{"formula": "trigonal HfSSe", "sg": "P3m1, no. 156", "case": "at 6 GPa", "xc": "evGW0@r²SCAN", "calculated direct band gap [eV]": 1.956}
{"formula": "rhombohedral CdCN2", "sg": "R-3m, no. 166", "case": "+1% equibiaxial strain in (0001)", "xc": "evGW0@r²SCAN", "calculated direct band gap [eV]": 4.030}
{"formula": "stannite Cu2HgGeS4", "xc": "r²SCAN+SOC", "calculated direct band gap [eV]": 0.304, "observed": "Cu2HgGeS4 (high-temperature orthorhombic, Pmn21): band gap 1.6 eV"}
{"formula": "trigonal BS", "sg": "P-3m1, no. 164", "xc": "LDA", "calculated direct band gap [eV]": 3.061}
{"formula": "trigonal ScGaAlN3", "sg": "P3m1, no. 156", "case": "+0.5% [1-100] uniaxial strain", "xc": "r2SCAN", "calculated direct band gap [eV]": 2.422}
{"formula": "hexagonal LaInO3", "sg": "P6_3/mmc, no. 194", "case": "+2.4% equibiaxial strain in (0001)", "xc": "HSE06", "calculated direct band gap [eV]": 3.946, "strain energy Es [meV per atom]": 9.559, "mean in-plane normal stress in the tension-positive convention [GPa]": 4.147}
{"formula": "MgZnS2", "sg": "P3m1", "case": "+2.4% biaxial strain in the (0001) plane", "xc": "PBEsol+U", "calculated direct band gap [eV]": 2.346}
{"formula": "CdZn3W4O16", "sg": "P2", "xc": "PBEsol", "calculated direct band gap [eV]": 2.947}
{"formula": "ScTaO4", "sg": "I41md", "case": "on the lattice of IrTaO4", "xc": "HSE06", "calculated direct band gap [eV]": 5.038}
{"formula": "cubic antiperovskite Ca3SnO", "case": "+0.75% equibiaxial strain in (111)", "xc": "HSE06", "calculated direct band gap [eV]": 0.407, "strain energy Es [meV per atom]": 1.153, "mean in-plane normal stress in the tension-positive convention [GPa]": 1.076}
{"formula": "monoclinic In3GaP3As", "sg": "Cm, no. 8", "xc": "evGW@r²SCAN", "calculated direct band gap [eV]": 1.233}
{"formula": "CsRb3Tl2In2Te4", "sg": "Pm", "xc": "r2SCAN", "calculated direct band gap [eV]": 1.542}